{"compound": "Cd4PbTe5(100) surface", "space_group": "Imm2, no. 44", "system": "4.6 Å thick film", "method": "HSE12", "calculated minimum direct band gap [eV]": 2.991}
{"compound": "anti-ThCr2Si2-type BiGd2O2", "method": "PBEsol", "mean atomic volume [Å³/atom]": 20.2}
{"compound": "Mo4GaSe8", "space_group": "F-43m", "method": "AM05", "near-Fermi-level density of states (DOS, window half-width ≈ 0.4 eV) [states/eV per atom]": 0.560, "spin polarization near E_F [%]": -7.82, "largest local magnetic moment (spin contribution) [μB]": 0.183}
{"compound": "InTi2S(11-20) surface", "space_group": "R3m, no. 160", "system": "10.0 Å thick film", "method": "PBEsol", "WF [eV]": 3.67}
{"compound": "WMo11", "space_group": "Immm", "method": "HSE06", "near-Fermi-level density of states (DOS, window half-width ≈ 0.4 eV) [states/eV per atom]": 0.445}
{"compound": "CuMoTi2", "space_group": "P4/mmm, no. 123", "method": "vdW-DF2", "remark": "doubtful: it includes the strain energy of another functional's geometry", "enthalpy of formation [eV atom⁻¹]": -0.11}
{"compound": "VTlCs2Se4(100) surface", "space_group": "I-42m, no. 121", "system": "8.4 Å thick film", "method": "HSE06", "average nearest-neighbor distance [Å]": 2.701, "slab thickness between the outermost nuclei [Å]": 6.901, "shortest interatomic contact [Å]": 2.250}
{"compound": "Cu3SbSe4", "space_group": "Pmn2_1, no. 31", "method": "r2SCAN+SOC", "near-Fermi-level density of states (DOS, window half-width ≈ 0.4 eV) [states/eV per atom]": 0.327}
{"compound": "B2 NiAl", "space_group": "Pm-3m", "system": "Si substituting for Ni, 1 in 16", "method": "PBEsol", "near-Fermi-level density of states (DOS, window half-width ≈ 0.4 eV) [states/eV per atom]": 0.372}
{"compound": "Ga2SiTe", "space_group": "I-42d, no. 122", "method": "LDA", "remark": "doubtful: it includes the strain energy of another functional's geometry", "enthalpy of formation [eV atom⁻¹]": -0.11}
{"compound": "In2CuNi2", "space_group": "P-3m1, no. 164", "method": "SevenNet-0 (machine-learned potential)", "remark": "without LO-TO splitting", "maximum zone-center phonon frequency (no LO-TO splitting) [cm⁻¹]": 212}
{"compound": "GeBiSbTe4", "space_group": "C2/m, no. 12", "system": "2D sheet, layer number N = 1", "method": "HSE06@PBE", "EA [eV]": 3.96}
{"compound": "Nb3Ti2N5(100) surface", "space_group": "C2/m, no. 12", "system": "10.2 Å thick film", "method": "mBEEF", "near-Fermi-level density of states (DOS, window half-width ≈ 0.2 eV) [states/eV per atom]": 0.401}
{"compound": "CsPo", "space_group": "P63/mmc", "method": "PBEsol", "lowest zone-centre optic mode frequency (negative when imaginary) [cm⁻¹]": -47.91}
{"compound": "Zn2Be2MgS5(11-20) surface", "space_group": "R3m, no. 160", "system": "7.3 Å thick film", "method": "HSE06", "EA [eV]": 2.75}
{"compound": "AlGa2B2P5(010) surface", "space_group": "Cm, no. 8", "system": "7.1 Å thick film", "method": "r2SCAN+D4", "EA [eV]": 4.45}
{"compound": "Sn4Pb4S2TeSe5", "space_group": "Pm, no. 6", "method": "vdW-DF3-opt1", "enthalpy of mixing ΔH_mix from the R-3m end members Pb2Sn2SSe3 and Pb2Sn2STe3 [meV atom⁻¹]": 5.638}
{"compound": "Sn2Pb2Se3Te", "space_group": "Pmm2, no. 25", "method": "r2SCAN", "unit cell dimension a [Å]": 4.365, "lattice constant b [Å]": 6.196, "lattice parameter c [Å]": 8.868, "crystallographic density D_x [g/cm^3]": 7.037, "average nearest-neighbor distance [Å]": 2.986, "mean bond length at the Se site for 6-fold coordination [Å]": 3.095}
{"compound": "Sb2AsS2", "space_group": "C2/m", "method": "HISS", "calculated maximum gap around the Fermi energy [eV]": 0.840, "calculated highest occupied to lowest unoccupied eigenvalue gap [eV]": 0.840}
{"compound": "pyrite-type RuS2", "space_group": "Pa-3, no. 205", "expt.": "band gap 1.3 eV", "method": "revTPSS", "calculated energy gap [eV]": 0.74}
{"compound": "ordered W0.5Mo0.5", "space_group": "P4/nmm, no. 129", "method": "LDA", "near-Fermi-level density of states (DOS, window half-width ≈ 0.4 eV) [states/eV per atom]": 0.596}
{"compound": "SnSbAs2", "space_group": "R3m", "system": "Pb substituting for Sn, 1 in 7", "method": "r2SCAN+rVV10", "unit cell dimension a [Å]": 3.961, "lattice parameter c [Å]": 22.66, "⟨d_NN⟩ (dopant site, 3-fold coordination) [Å]": 2.836, "lattice volume change on a per-atom basis [%]": -0.161}
{"compound": "BiCdS2Cl(100) surface", "space_group": "C2/m, no. 12", "system": "12.7 Å thick film", "method": "HSE06", "calculated energy gap [eV]": 1.56}
{"compound": "ZnZr2Y(110) surface", "space_group": "P4mm, no. 99", "system": "4.6 Å thick film", "method": "r2SCAN", "E_surf [J/m2]": 1.27}